1. amorphous InGaZn$_{4}$O$_{7}$ with an amorphous Al$_{2}$O$_{3}$ overlayer, Al atom (bonded to 4 O at 1.70 to 1.80 Å; 2.7 Å from the defect's centre; 1.4 Å into the amorphous InGaZn4O7 from the interface) at an O vacancy with added N (charge +2; spin moment 1 μB; 0.6 Å into the amorphous InGaZn4O7 from the interface) in a stack: PBEsol ΔSCF on HSE06 geometries (remark: atoms' shifts narrowly missed their lab check; one small model of the interface; includes a wider rearrangement of the stack; the frozen core made Al's shifts 12% off in test molecules) initial-state component of the Al 2p CLS vs. the same atom in the defect-free cell 0.53 eV, final-state term of ΔE$_{B}$(Al 2p) relative to the same atom in the defect-free model -0.11 eV